First-principles data

Crystal, Space group, Case, Theory, Remark, Ionization energy [eV]
Al2S2Se2Zn(101) slab, Imma, -, DFT-r2SCAN, -, 5.91
NdO6RuSr2(010) slab, Pc, -, DFT-r2SCAN, 4f levels left out, 4.81
BeCdGe2P4(100) slab, I-4, -, DFT-r2SCAN, -, 5.25
RaF2, Fm-3m, (111) surface, DFT-r2SCAN, -, 7.35